DFT results

We ran DFT (PBEsol) on Zn lattice-matched in-plane to an Nb(110) substrate (remark: the same calculation in r2SCAN+rVV10 missed its lab check on wetting) and found that its formation energy per atom of monolayer 1 relative to the unstrained bulk metal (negative = wetting) is -0.47 eV, its layer-resolved formation energy per atom, ML 2, relative to unstrained bulk metal is 0.04 eV, its layer-resolved formation energy per atom, ML 3, relative to unstrained bulk metal is 0.05 eV, its excess surface energy of the monolayer-covered substrate over the bare substrate, bulk-metal reference is -1.01 J m⁻², its monolayer binding energy per adatom, relative to atoms in vacuum, for the first ML (> 0 if bound) is 2.06 eV and its subsurface burial energy of the first monolayer, per atom (negative if burial is favored) is 0.88 eV.
When Fe lattice-matched in-plane to an Ag(111) substrate is calculated with r²SCAN+rVV10 (remark: this method missed its lab check on wetting), the formation energy per atom of monolayer 1 relative to the unstrained bulk metal (negative = wetting) is 1.26 eV, the layer-resolved formation energy per atom, ML 2, relative to unstrained bulk metal is -0.01 eV, the layer-resolved formation energy per atom, ML 3, relative to unstrained bulk metal is 0.33 eV, the excess surface energy of the monolayer-covered substrate over the bare substrate, bulk-metal reference is 2.81 J m⁻², the monolayer binding energy per adatom, relative to atoms in vacuum, for the first ML (> 0 if bound) is 3.62 eV and the subsurface burial energy of the first monolayer, per atom (negative if burial is favored) is -0.34 eV.
When Ta lattice-matched in-plane to an Rh(100) substrate is calculated with r²SCAN+rVV10 (remark: this method missed its lab check on wetting), the formation energy per atom of monolayer 1 relative to the unstrained bulk metal (negative = wetting) is -0.08 eV, the layer-resolved formation energy per atom, ML 2, relative to unstrained bulk metal is -0.12 eV, the layer-resolved formation energy per atom, ML 3, relative to unstrained bulk metal is 0.27 eV, the excess surface energy of the monolayer-covered substrate over the bare substrate, bulk-metal reference is -0.19 J m⁻², the monolayer binding energy per adatom, relative to atoms in vacuum, for the first ML (> 0 if bound) is 8.39 eV and the subsurface burial energy of the first monolayer, per atom (negative if burial is favored) is -1.12 eV.
We ran rev-vdW-DF2 on Ni lattice-matched in-plane to an Mo(100) substrate (remark: the same calculation in r2SCAN+rVV10 missed its lab check on wetting) and found that its formation energy per atom of monolayer 1 relative to the unstrained bulk metal (negative = wetting) is -0.44 eV, its layer-resolved formation energy per atom, ML 2, relative to unstrained bulk metal is -0.08 eV, its layer-resolved formation energy per atom, ML 3, relative to unstrained bulk metal is 0.39 eV, its excess surface energy of the monolayer-covered substrate over the bare substrate, bulk-metal reference is -0.71 J m⁻² and its subsurface burial energy of the first monolayer, per atom (negative if burial is favored) is 0.74 eV.
When pseudomorphic Al on Pt(110) is calculated with RPBE (remark: the same calculation in r2SCAN+rVV10 missed its lab check on wetting; the program warned about an electronic state; includes a change of the substrate itself), the formation energy per atom of monolayer 1 relative to the unstrained bulk metal (negative = wetting) is -2.23 eV, the layer-resolved formation energy per atom, ML 2, relative to unstrained bulk metal is 0.12 eV, the excess surface energy of the monolayer-covered substrate over the bare substrate, bulk-metal reference is -3.17 J m⁻², the monolayer binding energy per adatom, relative to atoms in vacuum, for the first ML (> 0 if bound) is 5.39 eV and the subsurface burial energy of the first monolayer, per atom (negative if burial is favored) is -0.06 eV.
We ran rev-vdW-DF2 on an epitaxial Al film lattice-matched in plane to the bare TiC(100) substrate (remark: the same calculation in r2SCAN+rVV10 missed its lab check on wetting) and found that its formation energy per atom of monolayer 1 relative to the unstrained bulk metal (negative = wetting) is -0.39 eV, its layer-resolved formation energy per atom, ML 2, relative to unstrained bulk metal is -0.11 eV, its layer-resolved formation energy per atom, ML 3, relative to unstrained bulk metal is 0.27 eV, its excess surface energy of the monolayer-covered substrate over the bare substrate, bulk-metal reference is -0.67 J m⁻² and its monolayer binding energy per adatom, relative to atoms in vacuum, for the first ML (> 0 if bound) is 3.74 eV.
We ran DFT (PBEsol) on pseudomorphic V on clean Ta-terminated θ-TaN(0001) (remark: the same calculation in r2SCAN+rVV10 missed its lab check on wetting; a layer relaxed to another structure in this method) and found that its formation energy per atom of monolayer 1 relative to the unstrained bulk metal (negative = wetting) is 0.26 eV, its layer-resolved formation energy per atom, ML 2, relative to unstrained bulk metal is -0.11 eV, its layer-resolved formation energy per atom, ML 3, relative to unstrained bulk metal is 0.29 eV and its excess surface energy of the monolayer-covered substrate over the bare substrate, bulk-metal reference is 0.55 J m⁻².
When Au lattice-matched in-plane to an Pt(100) substrate is calculated with DFT (PBEsol) (remark: the same calculation in r2SCAN+rVV10 missed its lab check on wetting), the formation energy per atom of monolayer 1 relative to the unstrained bulk metal (negative = wetting) is -0.42 eV, the layer-resolved formation energy per atom, ML 2, relative to unstrained bulk metal is -0.03 eV, the layer-resolved formation energy per atom, ML 3, relative to unstrained bulk metal is 0.00 eV, the excess surface energy of the monolayer-covered substrate over the bare substrate, bulk-metal reference is -0.89 J m⁻², the monolayer binding energy per adatom, relative to atoms in vacuum, for the first ML (> 0 if bound) is 4.16 eV and the subsurface burial energy of the first monolayer, per atom (negative if burial is favored) is 0.64 eV.